Task: estimate the r2SCAN result for an unsupported 2.25-nm-thick nanosheet with (010) faces, made of TiSi$_2$ (Cmcm) (atomic layers: 16, termination: Si on Ti (both surfaces), as-cut outer layer spacing: 1.99 Å).
Answer: g(E$_F$), electronic density of states per atom at the Fermi level 0.379 states/(eV atom)

Q: What does r2SCAN on PBEsol geometries give for Ti randomly substituted for Cu in Cu (Fm-3m) (defect-to-lattice-site ratio 5.8:100)?
A: The g(E$_F$), electronic density of states per atom at the Fermi level is 0.40 states/(eV atom).

Task: estimate the r2SCAN result for an unsupported 3.05-nm-thick nanosheet with (112) faces, made of Al$_3$Hf (I4/mmm) (D0₂₂ structure, 13 atomic layers).
Answer: g(E$_F$), electronic density of states per atom at the Fermi level 0.336 states/(eV atom)

Task: estimate the LDA on PBEsol geometries result for Zn randomly substituted for W in W (Im-3m) (defect-to-lattice-site ratio 6.0:100).
Answer: g(E$_F$), electronic density of states per atom at the Fermi level 0.46 states/(eV atom)

Q: What does RPBE on rescaled r2SCAN geometries give for a free-standing 1.29 nm thick (001) film of Pt2Si (I4/mmm) (9 atomic layers, both faces Si-terminated)?
A: The g(E$_F$), electronic density of states per atom at the Fermi level is 0.260 states/(eV atom).

Q: What does PBEsol on rescaled r2SCAN geometries give for an isolated [010] nanowire with a diameter of 0.49 nm, made of Cu$_3$Al (Pmmn) (stoichiometry Al$_2$Cu$_6$, 8 atoms per cell along the wire, b longer than a) (remark: run without spin, though it may be magnetic)?
A: The g(E$_F$), electronic density of states per atom at the Fermi level is 0.510 states/(eV atom).

Q: What does PBEsol give for Mg randomly substituted for Al in CuAl$_2$ (I4/mcm) (defect-to-lattice-site ratio 11.9:100, corresponding to 18% of the aluminum positions)?
A: The g(E$_F$), electronic density of states per atom at the Fermi level is 0.35 states/(eV atom).